Relaxed structures from a DFT study of interstitial Ar in ScAl7N8 (Cm)

They can include metastable forms and reference structures, such as a clean host or a free molecule. Learned potentials proposed many of the starting structures, and made any amorphous part.

A periodic cell (Al56ArN64Sc8), relaxed in r2SCAN with forces of up to 0.13 eV/Å left:
129
Lattice="-10.0372 -6.3218 -0.0035 10.0372 -6.3218 0.0035 0.0141 -6.3218 10.9645" pbc="T T T"
Al 0.042 -9.483 0.019
N 2.034 -9.483 0.012
N -7.916 -6.368 0.007
Sc 0.01 -6.265 0.038
N 2.121 -6.275 0.011
Sc 0.011 -0.057 0.038
Al -1.068 -3.161 0.084
Ar 0.91 -3.16 0.743
Al 2.565 -11.094 0.941
Al -2.447 -11.036 0.93
Al -7.201 -7.866 0.928
Al -2.447 -7.929 0.93
Al 2.565 -7.871 0.941
Al 2.836 -4.777 0.931
N -0.54 -10.989 0.976
N -0.54 -7.977 0.976
N 4.476 -7.812 0.985
Al 7.331 -7.76 1.039
N -5.377 -7.737 1.039
Al -2.707 -4.883 1.035
N 4.66 -4.907 1.042
N -5.561 -4.832 0.981
N -0.898 -4.777 1.079
N -0.897 -1.544 1.079
Al 0.054 -11.048 2.745
N -8.082 -7.91 2.703
Al 0.054 -7.918 2.744
N 1.955 -4.734 2.707
Al -0.008 -14.215 2.753
Al -4.899 -11.092 2.78
N -3.002 -11.077 2.776
N 1.965 -11.055 2.753
Al 4.988 -11.089 2.789
Al -4.899 -7.874 2.78
N -3.002 -7.888 2.777
N 1.965 -7.91 2.752
Al 4.988 -7.876 2.789
N 6.873 -7.869 2.845
N -3.165 -4.775 2.841
Al -0.008 -4.751 2.752
N -0.64 -3.161 3.527
Al 2.506 -12.662 3.642
Al -7.434 -9.483 3.627
Al -2.449 -9.483 3.65
N -0.571 -9.483 3.552
N -5.658 -6.343 3.56
Al 2.505 -6.304 3.642
N 4.379 -6.3 3.564
Al -2.411 -12.636 3.684
N -0.497 -12.634 3.69
N -5.504 -9.483 3.65
Al 2.568 -9.483 3.668
N 4.469 -9.483 3.674
Al 7.503 -9.483 3.652
Al -2.411 -6.329 3.684
N -0.497 -6.332 3.69
Sc -4.993 -12.635 5.47
N -2.917 -12.64 5.49
Al 0.063 -12.633 5.533
N 1.999 -12.638 5.503
N -7.956 -9.483 5.456
Al -4.967 -9.483 5.497
N -3.001 -9.483 5.5
Sc 0.014 -9.483 5.498
N 2.079 -9.483 5.492
Al 5.069 -9.483 5.511
N 7.031 -9.483 5.509
Sc -4.993 -6.331 5.47
N -2.917 -6.325 5.49
Al 0.064 -6.333 5.533
N 1.999 -6.328 5.503
Sc 0.012 -3.161 5.463
Al -2.416 -14.207 6.417
Al 2.56 -14.237 6.416
Al -7.477 -11.05 6.412
Al -2.435 -11.083 6.418
Al 7.621 -11.08 6.421
N -5.597 -10.964 6.449
Al 2.577 -11.049 6.43
N 4.459 -10.987 6.44
N -5.597 -8.002 6.449
N 4.459 -7.979 6.44
Al -2.435 -7.882 6.418
Al 2.577 -7.917 6.43
N -0.537 -14.131 6.471
N -0.554 -11.149 6.507
N -0.554 -7.816 6.508
N -0.537 -4.834 6.47
Al -4.882 -14.221 8.17
N -2.989 -14.215 8.214
Al 0.062 -14.195 8.239
N 1.972 -14.197 8.239
Al -9.975 -11.093 8.235
N -8.065 -11.091 8.235
Al -5.006 -11.064 8.202
N -3.104 -11.077 8.204
Al 5.155 -11.068 8.173
N 7.048 -11.073 8.218
Al -5.007 -7.902 8.202
N -3.104 -7.889 8.204
Al 0.058 -11.046 8.276
N 1.976 -11.035 8.254
Al 0.058 -7.919 8.276
N 1.976 -7.931 8.254
N 4.635 -9.484 8.875
N -5.618 -9.483 9.002
Al -2.561 -9.483 8.998
Al -2.398 -15.805 9.127
N -0.467 -15.805 9.132
Al 2.524 -15.805 9.11
Al -7.435 -12.673 9.133
N -5.522 -12.659 9.114
Al -2.464 -12.64 9.112
N -0.579 -12.627 9.057
Al 2.602 -12.615 9.137
N 4.515 -12.629 9.118
Al 7.574 -12.648 9.116
Al 2.772 -9.483 9.073
N -0.579 -6.339 9.057
N -0.658 -9.483 9.175
N -2.842 -15.805 10.947
Sc 4.99 -15.805 10.943
N -3.048 -12.687 10.927
Al -4.944 -12.646 10.947
N 6.99 -12.601 10.931
N 2.988 -9.482 10.893
Sc 5.045 -9.483 10.926
Al 5.093 -12.642 10.951
N -2.939 -9.483 10.957

A periodic cell (Al56ArN64Sc8, charge -2), relaxed in r2SCAN with forces of up to 0.14 eV/Å left:
129
Lattice="-10.0372 -6.3218 -0.0035 10.0372 -6.3218 0.0035 0.0141 -6.3218 10.9645" pbc="T T T"
Sc 0.004 -12.637 0.017
N -2.935 -9.479 0.021
N 1.979 -9.481 0.024
Al -4.994 -6.331 0.021
N -3.035 -6.329 0.034
Sc 0.027 -6.329 0.026
Al 5.064 -6.302 0.007
N 7.027 -6.319 0.04
N -2.933 -3.162 0.022
Al 0.044 -3.169 0.033
Al 0.047 -9.487 0.051
Al 2.551 -11.078 0.935
Al -7.504 -7.896 0.924
Al -2.464 -7.922 0.937
Al 2.583 -7.881 0.922
Al 7.613 -7.914 0.938
N 4.461 -7.795 0.92
N -5.611 -4.851 0.944
N 4.437 -4.805 0.948
Al -2.443 -4.728 0.933
Al 2.554 -4.75 0.927
Al -2.437 -11.044 0.951
N -0.557 -10.967 1.02
N -0.587 -7.998 0.997
N -5.626 -7.819 0.967
N -0.567 -4.653 0.998
N -0.547 -1.679 0.989
Al -4.965 -11.066 2.694
N -3.081 -11.068 2.728
N -8.095 -7.916 2.744
Al -5.047 -7.889 2.726
N -3.151 -7.911 2.71
N 1.979 -7.911 2.719
Al 5.153 -7.869 2.655
N 7.037 -7.874 2.714
Al -4.96 -4.758 2.679
N -3.074 -4.753 2.71
N 1.942 -4.743 2.748
Al 0.051 -11.015 2.809
N 1.966 -11.03 2.754
Al -10.011 -7.918 2.764
Al 0.021 -7.934 2.751
Al 0.022 -4.75 2.774
N 4.507 -6.327 3.399
N -0.705 -9.476 3.537
N 4.651 -9.461 3.472
N -5.644 -6.299 3.5
Al -2.543 -6.339 3.533
N -0.604 -3.173 3.539
Al 2.504 -12.634 3.639
Al -2.572 -9.482 3.595
Al 2.761 -9.49 3.617
Al 7.533 -9.47 3.629
N -0.649 -6.326 3.642
Al 2.656 -6.303 3.601
Al -2.458 -12.636 3.66
N -0.53 -12.633 3.669
Al -7.494 -9.494 3.668
N -5.567 -9.49 3.652
Ar 0.97 -7.954 5.147
N -3.031 -12.661 5.431
N 7.057 -9.407 5.426
N -2.893 -6.388 5.422
Sc 4.891 -6.257 5.434
N 2.013 -12.67 5.485
Al -0.003 -12.62 5.535
Sc 4.974 -12.622 5.467
N -7.979 -9.494 5.496
Al -5.011 -9.459 5.5
N -3.082 -9.526 5.483
N 2.995 -9.529 5.477
Al 4.946 -9.463 5.469
Sc 9.96 -9.545 5.516
N 2.674 -6.26 5.481
Sc -0.551 -9.662 5.613
Al -0.94 -6.344 5.576
Al 1.978 -10.851 6.242
Al -2.516 -14.192 6.397
Al 2.54 -14.233 6.425
Al -7.375 -11.027 6.433
N -0.582 -14.155 6.471
Al -2.716 -11.178 6.494
N 5.162 -10.992 6.491
Al 7.176 -10.973 6.482
N -5.474 -10.875 6.55
N -5.583 -7.977 6.49
Al -2.739 -7.972 6.535
Al 2.912 -7.914 6.47
N -0.78 -4.822 6.535
N -0.889 -11.352 6.625
N 4.76 -7.92 6.551
N -0.936 -7.866 6.654
Al 0.027 -14.207 8.226
N 1.943 -14.205 8.236
N -8.105 -11.089 8.211
Al 0.005 -11.089 8.23
N 1.927 -11.079 8.211
Al 0.023 -7.917 8.22
N 1.961 -7.897 8.164
Al 0.002 -4.791 8.214
Al -4.872 -14.233 8.287
N -2.986 -14.242 8.297
Al 4.962 -14.234 8.289
N -3.13 -11.055 8.349
Al -5.006 -11.034 8.305
Al 5.113 -11.041 8.289
N 7.014 -11.043 8.408
N -3.199 -7.929 8.352
N 4.393 -9.474 9.015
Al 2.461 -15.811 9.127
Al -7.462 -12.66 9.11
N -0.59 -12.66 9.085
Al 2.571 -12.617 9.109
N -5.707 -9.48 9.069
Al 2.513 -9.496 9.075
N -0.592 -6.355 9.057
Al -2.363 -15.805 9.184
N -0.461 -15.816 9.17
N -5.543 -12.658 9.163
Al 7.558 -12.659 9.16
Al -2.463 -12.645 9.157
N 4.474 -12.615 9.154
Al -2.439 -9.486 9.172
N -0.525 -9.493 9.173
Sc -4.995 -15.792 10.934
N -7.959 -12.646 10.944
N 2.097 -12.638 10.95
Sc -4.994 -9.488 10.96
N 1.998 -9.485 10.954

A periodic cell (Al28ArN32Sc4, charge -2), relaxed in r2SCAN with forces of up to 0.30 eV/Å left:
65
Lattice="-5.0116 6.3218 5.4805 5.0116 6.3218 -5.4805 -5.0257 6.3218 -5.484" pbc="T T T"
Al 0.128 10.991 -8.271
Ar -2.209 12.134 -7.56
Al -2.576 9.411 -7.42
N -0.67 9.52 -7.423
Al -3.384 13.951 -6.521
N -2.974 15.681 -5.566
Al 0.04 6.323 -5.453
N -3.024 9.538 -5.531
Sc -0.041 9.524 -5.483
N 2.03 9.515 -5.466
N 2.002 6.298 -5.425
Al -4.979 9.489 -5.448
N -3.1 12.777 -5.15
Al -2.439 7.901 -4.634
N -0.569 7.818 -4.537
N -5.608 7.993 -4.473
Al 2.538 7.95 -4.512
N -5.582 10.934 -4.475
Al -2.494 11.165 -4.548
N -0.583 11.239 -4.541
N -5.595 17.226 -4.535
N -5.688 14.367 -4.383
Al -2.365 14.207 -4.298
N 1.534 4.039 -3.239
N -3.025 4.551 -2.851
N -2.977 8.016 -2.883
Al -0.14 4.644 -2.848
Al -4.853 7.962 -2.757
N 1.887 8.201 -2.797
Al -4.932 11.084 -2.76
Al 0.033 11.143 -2.776
Al -0.102 7.884 -2.678
N -3.067 11.096 -2.737
Al -5.001 14.254 -2.709
N -3.098 14.249 -2.596
N -0.825 6.2 -2.109
Al -2.424 9.516 -1.956
Al -7.379 9.659 -1.966
Al -2.75 6.298 -1.941
N -5.539 9.51 -1.928
N -0.579 9.613 -1.94
N -0.641 12.668 -1.936
Al -2.445 3.146 -1.769
N -0.588 3.097 -1.758
N -4.755 6.331 -1.837
Al -7.425 12.634 -1.806
N -5.52 12.645 -1.814
Al -2.511 12.64 -1.807
N -2.869 9.376 -0.192
Sc -0.322 6.408 -0.097
Al -0.048 9.337 -0.097
Al -4.805 6.35 0.029
N -8.02 12.629 -0.024
Sc -0.052 12.626 0.01
N -2.857 6.325 0.082
Sc -4.901 9.506 0.061
Al -2.464 10.905 0.828
Al -7.521 11.024 0.848
N -5.708 11.165 0.841
Al -2.418 4.721 0.956
N -5.516 7.813 1.022
Al -2.484 7.95 1.003
N -3.057 4.838 2.738
N -3.066 7.769 2.81
Al -4.93 7.906 2.795

A periodic cell (Al56ArN64Sc8, charge -2), relaxed in r2SCAN with forces of up to 0.10 eV/Å left:
129
Lattice="-10.0372 -6.3218 -0.0035 10.0372 -6.3218 0.0035 0.0141 -6.3218 10.9645" pbc="T T T"
Al 0.021 -9.477 0.021
Al -5.028 -6.326 0.035
N -3.055 -6.338 0.016
Al 5.072 -6.308 0.002
Sc -5.005 -3.185 0.011
Al -0.004 -3.182 0.018
Sc -4.881 -9.426 0.098
Al -2.472 -11.054 0.936
Al 2.522 -11.081 0.933
Al -2.469 -8.01 0.851
Al -7.571 -7.898 0.89
Al 2.591 -7.896 0.903
Al 7.542 -7.906 0.912
N -5.756 -7.789 0.895
N 4.468 -7.798 0.936
N 4.478 -4.818 0.948
Al -2.48 -4.717 0.949
Al 2.603 -4.723 0.899
N -0.584 -10.969 0.982
N -0.581 -7.981 0.992
N -5.644 -4.837 0.99
N -0.596 -4.671 1.005
N -0.612 -1.683 0.974
N -3.472 -8.554 2.258
N -3.094 -11.201 2.74
N 1.903 -11.061 2.747
Al 0.007 -11.033 2.74
Al -5.127 -7.982 2.655
N 2.012 -7.993 2.662
Al -9.995 -7.897 2.713
N -8.135 -7.921 2.722
Al 0.152 -7.917 2.727
Al 4.975 -7.843 2.73
N 6.925 -7.801 2.713
Al 5.015 -4.758 2.748
Al 0.164 -4.703 2.724
N 2.04 -4.627 2.664
N -3.167 -4.43 2.662
Al 4.944 -11.054 2.818
Ar -2.166 -6.788 3.374
N -5.735 -6.416 3.447
Al -2.594 -9.569 3.517
N -0.67 -9.45 3.488
Al 7.636 -9.286 3.488
N 4.303 -6.302 3.516
N -0.565 -3.141 3.496
Al 2.466 -12.669 3.596
Al 2.54 -9.481 3.644
N 4.389 -9.393 3.621
Al 2.308 -6.311 3.625
Al -2.454 -12.65 3.662
N -0.53 -12.644 3.661
Al -7.471 -9.474 3.657
N -5.609 -9.521 3.707
N 0.27 -6.288 3.715
Al -3.305 -5.026 4.434
Al 5.027 -9.675 5.42
N 7.18 -9.598 5.426
N -3.008 -9.467 5.445
Sc -0.088 -9.472 5.443
N -2.997 -12.681 5.467
Al 0.042 -12.652 5.499
N 1.994 -12.659 5.488
Sc 4.819 -12.573 5.465
N -8.002 -9.505 5.491
Al -4.972 -9.473 5.494
N 1.993 -9.486 5.468
Sc 4.906 -6.377 5.452
Sc -0.036 -3.184 5.465
N 2.183 -6.351 5.621
Al 0.239 -6.337 5.564
N -3.049 -6.232 5.806
Al 2.558 -14.27 6.425
Al -2.461 -14.226 6.395
Al -2.498 -11.097 6.393
Al -7.413 -11.039 6.449
Al 2.629 -7.99 6.447
Al -2.477 -7.858 6.433
N -0.572 -14.134 6.459
N -0.597 -11.172 6.456
N -5.538 -10.97 6.467
Al 2.467 -11.039 6.455
N 4.517 -8.121 6.452
N -5.61 -8.04 6.482
N -0.569 -7.789 6.46
N -0.466 -4.867 6.516
N 4.295 -10.959 6.589
Al 7.726 -11.128 6.658
N -3.049 -14.262 8.203
Al 0.057 -14.202 8.216
N 1.957 -14.211 8.235
Al -4.971 -11.057 8.225
N -3.064 -11.065 8.221
Al 0.005 -11.088 8.229
Al 5.072 -7.975 8.228
Al -4.976 -7.93 8.214
N -3.068 -7.941 8.247
Al 0.052 -7.903 8.217
N 1.966 -7.919 8.243
Al -9.909 -11.091 8.259
N -8.029 -11.079 8.255
N 1.899 -11.082 8.266
Al 5.044 -11.038 8.266
N 6.967 -11.037 8.312
N -0.632 -12.66 9.029
N -5.617 -9.494 9.04
N -0.611 -6.329 9.005
Al -2.371 -15.812 9.088
N -0.458 -15.807 9.11
Al 2.541 -15.802 9.132
Al -7.43 -12.666 9.131
N -5.517 -12.664 9.122
Al -2.516 -12.661 9.116
N 4.512 -12.656 9.14
Al 7.536 -12.664 9.125
Al 2.598 -12.643 9.128
Al -2.439 -9.495 9.119
N -0.535 -9.489 9.128
Al 2.538 -9.498 9.149
N 4.425 -9.49 9.117
N -2.814 -15.873 10.825
N -8.023 -12.628 10.927
N 2.099 -12.637 10.95
N -2.923 -9.488 10.928
N 1.99 -15.804 10.96
Sc 0.027 -12.642 10.962
N 7.037 -12.65 10.956
Sc 10.001 -12.645 10.954
N 1.931 -9.494 10.951

A periodic cell (Al28ArN32Sc4, charge -2), relaxed in r2SCAN with forces of up to 0.32 eV/Å left:
65
Lattice="-5.0116 6.3218 5.4805 5.0116 6.3218 -5.4805 -5.0257 6.3218 -5.484" pbc="T T T"
Al 0.035 11.089 -8.238
N -0.37 9.464 -7.483
Al 2.361 9.493 -7.48
Al -2.238 9.511 -7.338
Al -2.408 12.596 -7.248
N -0.499 12.628 -7.242
Ar -4.108 8.526 -5.869
Al -4.901 16.056 -5.586
N -2.688 6.377 -5.488
N 2.12 9.502 -5.519
Sc -4.974 12.605 -5.492
N -2.864 15.735 -5.462
Sc -4.928 18.807 -5.508
Sc -0.032 9.548 -5.425
N -2.107 9.572 -5.42
N -2.874 12.574 -5.432
Al -2.41 14.164 -4.551
N -5.525 14.364 -4.611
N -0.245 7.73 -4.46
Al -2.132 7.891 -4.499
N -5.703 10.96 -4.541
Al -2.179 11.123 -4.456
Al 2.247 7.748 -4.447
N -5.964 7.861 -4.384
N -5.75 17.282 -4.378
N -0.277 11.27 -4.31
N -3.108 4.8 -2.829
Al -5.044 7.881 -2.796
N -3.094 7.902 -2.833
Al -4.963 11.015 -2.825
N -3.048 11.045 -2.768
Al -4.937 14.217 -2.85
N -3.078 14.174 -2.789
Al -0.012 4.714 -2.721
N 1.92 4.707 -2.649
Al 0.056 7.833 -2.644
N 1.913 7.838 -2.569
Al 0.157 11.096 -2.415
N -5.582 9.47 -1.995
N -0.778 3.188 -1.939
Al -2.509 6.337 -1.896
N -0.643 6.275 -1.927
N -0.611 9.378 -1.91
Al -2.47 9.462 -1.868
Al -7.371 12.644 -1.853
N -5.478 12.633 -1.92
N -0.654 12.759 -1.91
Al -7.464 9.469 -1.836
Al -2.5 12.635 -1.836
Al -4.991 12.567 -0.051
Al -1.02 3.08 0.029
N -2.987 6.393 -0.042
Sc -5.053 9.463 -0.037
N -2.985 9.473 -0.042
N -3.103 12.542 -0.032
Al -4.894 6.36 0.064
Al -2.377 7.969 0.885
Al -7.442 11.069 0.859
Al -2.6 4.845 0.972
N -5.551 7.809 0.98
Al -2.53 11.018 0.953
N -5.553 11.124 0.981
Al -5.001 7.925 2.721
N -2.983 7.934 2.72
N -2.95 4.753 2.78

A periodic cell (Al56ArN64Sc8, charge -2), relaxed in r2SCAN:
129
Lattice="-10.0372 -6.3218 -0.0035 10.0372 -6.3218 0.0035 0.0141 -6.3218 10.9645" pbc="T T T"
N -2.991 -9.473 0.018
N 1.982 -9.461 0.04
N -7.892 -6.267 0.03
Al -4.986 -6.301 0.044
N -3.03 -6.299 0.022
N 2.052 -6.33 0.003
Al 5.046 -6.332 0.034
N 6.952 -6.31 0.028
N 2.127 -3.195 0.04
Sc 4.95 -3.167 0.02
Al 0.013 -9.482 0.053
Al -2.437 -11.049 0.937
Al -7.488 -7.861 0.899
Al 2.555 -7.875 0.949
Al 2.556 -4.782 0.941
Al -2.449 -4.679 0.923
N -0.573 -4.552 0.937
Al 2.575 -11.057 0.958
N -0.566 -10.974 0.976
N -0.591 -7.954 0.985
Al -2.48 -7.908 0.953
Al 7.505 -7.901 0.96
N -5.584 -7.782 1.001
N 4.433 -7.803 1.013
N 4.434 -4.876 1
N -5.572 -4.81 1.011
N -0.719 -1.658 1.075
Al 0.094 -11.051 2.704
N -8.179 -7.854 2.702
Al 0.099 -7.885 2.721
Al 9.997 -7.878 2.743
N 1.869 -4.761 2.724
Al -0.027 -4.714 2.7
Al 5.031 -4.742 2.728
N 1.993 -11.054 2.757
N -3.044 -11.029 2.758
Al -5.007 -7.897 2.758
N -3.074 -7.913 2.797
N 1.991 -7.886 2.753
Al 5.027 -7.866 2.785
N 6.923 -7.873 2.795
Al -4.972 -4.753 2.763
N -3.058 -4.754 2.762
Al -7.649 -9.459 3.47
N -0.407 -9.463 3.478
N -5.804 -9.443 3.541
Al 2.53 -12.64 3.627
Al 7.52 -9.47 3.649
Al -2.245 -9.434 3.63
N -5.617 -6.325 3.576
Al 2.508 -6.301 3.649
N 4.396 -6.286 3.595
N -0.625 -3.152 3.555
Al -2.427 -12.627 3.664
N -0.519 -12.613 3.671
Al 2.57 -9.48 3.671
N 4.502 -9.483 3.668
Al -2.426 -6.33 3.675
N -0.522 -6.319 3.662
Ar -4.124 -10.38 5.078
Al 0.064 -12.66 5.483
N -2.876 -12.64 5.512
N 1.99 -12.639 5.471
N -7.943 -9.477 5.469
Al -6.049 -9.525 5.516
N 2.112 -9.489 5.48
Al 5.054 -9.503 5.509
N 7.022 -9.49 5.506
Sc 10.029 -9.474 5.474
N -2.147 -9.386 5.544
Sc -4.972 -6.399 5.506
N 1.95 -6.351 5.466
N -2.886 -6.335 5.516
Al 0.035 -6.321 5.534
Sc -5.037 -12.632 5.552
Sc -0.043 -9.426 5.553
Al -2.452 -14.212 6.431
Al 7.587 -11.07 6.444
Al 2.549 -11.04 6.419
N 4.453 -11.021 6.448
Al 2.549 -7.936 6.416
N -0.552 -14.148 6.476
Al 2.423 -14.125 6.505
Al -7.733 -11.196 6.547
N -0.375 -11.239 6.507
Al -2.209 -11.079 6.478
N -5.742 -8.011 6.492
N 4.463 -8.014 6.458
Al -2.224 -7.839 6.517
N -0.549 -4.792 6.479
N -5.932 -11.067 6.605
N -0.361 -7.696 6.657
N -3.081 -14.233 8.235
Al -5.048 -11.057 8.23
N -3.132 -11.058 8.166
Al 5.046 -11.056 8.219
N 6.937 -11.033 8.233
Al -5 -7.954 8.211
N -3.108 -7.917 8.219
N 2.086 -7.886 8.224
Al 5.041 -7.921 8.233
Al -0.018 -14.206 8.265
N 1.888 -14.202 8.289
N -8.215 -11.093 8.342
Al 0.09 -11.119 8.257
N 1.997 -11.083 8.266
Al 9.972 -11.066 8.3
Al 0.15 -7.869 8.511
N -0.655 -12.653 9.035
N -5.682 -9.489 9.028
N 4.44 -9.498 9.023
N -0.749 -6.247 9.036
N 4.503 -12.668 9.14
Al -2.536 -12.628 9.115
Al 7.474 -12.636 9.14
N -0.603 -9.602 9.055
Al -2.461 -9.503 9.102
Al 2.557 -9.467 9.14
Al -2.479 -15.795 9.162
N -0.566 -15.772 9.175
Al 2.471 -15.815 9.152
Al -7.449 -12.667 9.188
N -5.519 -12.644 9.169
Al 2.594 -12.641 9.169
N -2.99 -9.466 10.937
Al 0.107 -9.245 10.854
Sc 0.038 -6.453 10.904
Sc 5 -15.792 10.965
Sc -0.02 -12.583 10.961

A periodic cell (Al56ArN64Sc8, charge -1, atomic moments summing to 0.5 μB), relaxed in r2SCAN:
129
Lattice="-10.0372 -6.3218 -0.0035 10.0372 -6.3218 0.0035 0.0141 -6.3218 10.9645" pbc="T T T"
Sc 0.019 -12.623 0.005
Al 0.048 -9.458 0.028
N 2.011 -9.462 0.023
N -7.942 -6.313 -0.002
Al -4.962 -6.315 0.022
N -3.027 -6.298 0.02
Sc 0.009 -6.306 0.006
N 2.076 -6.299 0.026
N 7.021 -6.309 0.027
N -2.941 -3.141 0.015
Al 0.057 -3.139 0.038
N 2.017 -3.141 0.029
Al 5.073 -6.304 0.054
Al 2.57 -11.069 0.928
Al -2.465 -11.03 0.935
Al -7.434 -7.871 0.944
Al -2.476 -7.899 0.936
Al 2.572 -7.856 0.937
Al -2.441 -4.706 0.946
N -0.586 -10.945 0.972
N -0.598 -7.982 0.973
Al 7.586 -7.901 0.96
N -5.558 -7.799 0.988
N 4.451 -7.785 1.005
N -5.59 -4.824 0.96
N 4.47 -4.815 1.006
Al 2.591 -4.739 0.951
N -0.557 -4.633 0.976
N -0.565 -1.645 0.984
Al -0.003 -11.05 2.727
N 1.89 -11.073 2.715
Al -9.91 -7.88 2.715
N -8.022 -7.876 2.743
Al -0.006 -7.873 2.722
N 1.879 -7.843 2.709
Al -5.006 -4.731 2.721
N -3.038 -4.695 2.745
Al 0.121 -4.718 2.716
Al -4.968 -11.064 2.763
N -3.055 -11.069 2.76
N -3.054 -7.864 2.754
Al 5.035 -7.892 2.766
N 6.97 -7.907 2.789
Al -4.968 -7.84 2.772
N 2.013 -4.72 2.751
N -0.414 -3.136 3.447
N -0.61 -9.462 3.521
Al 2.399 -9.449 3.488
N 4.245 -9.432 3.545
N -0.522 -12.639 3.65
Al 2.565 -12.618 3.648
Al -2.506 -9.461 3.637
Al 7.781 -9.435 3.622
N -5.597 -6.276 3.575
N -0.493 -6.284 3.644
Al 2.539 -6.305 3.638
N 4.425 -6.315 3.571
Al -2.431 -12.647 3.665
Al -7.439 -9.461 3.669
N -5.506 -9.464 3.66
Al -2.414 -6.293 3.661
Ar 5.904 -10.421 5.094
Sc -0.048 -15.763 5.498
N 1.954 -12.668 5.463
N -2.886 -12.642 5.502
Al 0.052 -12.623 5.487
N -7.935 -9.482 5.474
Al -4.977 -9.49 5.509
N -2.985 -9.471 5.504
Sc -0.016 -9.451 5.46
Al 3.993 -9.508 5.521
N 2.081 -9.439 5.454
N 7.884 -9.396 5.522
Sc 5.063 -6.38 5.502
N -2.8 -6.318 5.489
Al 0.068 -6.313 5.492
N 1.998 -6.291 5.474
Sc 4.997 -12.63 5.668
Al 2.535 -14.256 6.429
Al -2.435 -11.062 6.432
Al -7.469 -11.023 6.416
Al -2.424 -7.86 6.439
Al -2.259 -14.165 6.462
Al 2.281 -11.163 6.536
N -0.52 -11.117 6.481
Al 7.834 -11.089 6.479
N -5.561 -11.009 6.453
N -5.626 -8.054 6.477
N 4.31 -7.993 6.493
N -0.515 -7.809 6.488
Al 2.43 -7.785 6.499
N -0.358 -4.88 6.534
N -0.396 -14.013 6.557
N 4.056 -11.006 6.608
N -3.055 -14.228 8.209
Al 5.101 -14.16 8.206
Al 5.076 -11.131 8.163
Al -4.958 -11.034 8.22
N -3.042 -11.036 8.239
N 7.03 -11.009 8.219
Al 5.069 -7.962 8.208
Al 0.115 -14.165 8.285
N 2.005 -14.188 8.28
Al -9.903 -11.07 8.275
N -8.004 -11.063 8.268
Al -0.028 -11.068 8.293
N -3.017 -7.905 8.254
Al 0.024 -7.869 8.269
N 1.927 -7.87 8.294
N 1.837 -11.083 8.352
N -5.568 -9.455 9.021
N 4.422 -9.516 9.014
Al -2.393 -15.783 9.124
Al 2.591 -15.78 9.134
N -5.49 -12.659 9.132
Al -2.517 -12.643 9.13
N -0.648 -12.639 9.065
Al 7.551 -12.612 9.124
Al 2.536 -9.491 9.131
N -0.6 -6.295 9.051
N -0.465 -15.781 9.151
Al -7.399 -12.632 9.159
Al 2.612 -12.626 9.184
N 4.504 -12.636 9.224
Al -2.432 -9.463 9.16
N -0.528 -9.457 9.174
N -2.926 -15.786 10.948
Sc 5.042 -9.478 10.945
Sc 5.042 -15.775 10.965

A periodic cell (Al28ArN32Sc4, charge -1, atomic moments summing to 0.5 μB), relaxed in r2SCAN with forces of up to 0.40 eV/Å left:
65
Lattice="-5.0116 6.3218 5.4805 5.0116 6.3218 -5.4805 -5.0257 6.3218 -5.484" pbc="T T T"
Al 0.029 10.987 -8.047
N -0.643 9.426 -7.318
Al -2.516 9.482 -7.287
Al -2.467 12.614 -7.283
N -0.563 12.61 -7.261
Al -2.528 15.762 -7.303
Al -5.018 9.558 -5.471
N -3.147 9.58 -5.499
N -2.99 12.634 -5.468
N -3.114 15.682 -5.481
Al -1.153 6.316 -5.381
N 2.17 9.389 -5.445
Al -4.999 15.701 -5.419
Sc -0.015 9.349 -5.285
Ar 0.852 6.386 -4.653
Al 2.848 7.924 -4.503
N -5.628 10.995 -4.457
Al -2.499 11.077 -4.54
N -0.642 11.144 -4.547
Al -2.477 14.171 -4.532
N -1.108 7.884 -4.396
N -5.284 8.044 -4.424
Al -2.929 8.014 -4.432
N -5.635 14.262 -4.424
N -5.332 17.19 -4.378
N 1.945 4.727 -2.751
Al -0.04 8.024 -2.806
Al 0.063 10.918 -2.831
Al -0.055 4.74 -2.73
N 2.035 7.854 -2.727
Al -5.032 11.073 -2.679
N -3.098 11.061 -2.694
N -3.076 14.177 -2.697
N -3.118 4.694 -2.561
Al -5.021 7.914 -2.586
Al -5.024 14.194 -2.646
N -3.17 7.927 -2.535
N -0.425 12.58 -2.121
N -0.607 6.362 -1.958
N -5.666 9.507 -1.871
Al -7.651 12.62 -1.949
Al -2.301 12.608 -1.885
Al -2.447 3.102 -1.779
N -0.539 3.13 -1.822
Al -2.502 6.324 -1.798
N -5.714 12.626 -1.771
Al -2.479 9.503 -1.747
N -0.594 9.496 -1.707
Sc -0.074 12.588 -0.069
Al -4.995 6.304 0.047
Sc -0.025 6.323 0
N -8.011 12.579 -0.026
N -2.093 12.613 -0.044
N -3.038 6.302 0.062
N -2.937 9.538 0.085
Sc -5.05 9.566 0.06
N -5.605 7.831 0.947
Al -2.475 4.675 0.952
Al -2.479 7.917 0.963
Al -2.19 11.005 0.985
Al -7.839 10.908 1.05
N -5.98 11.025 1.088
N -3.063 4.679 2.742
Al -4.969 7.894 2.699
N -3.094 7.931 2.745
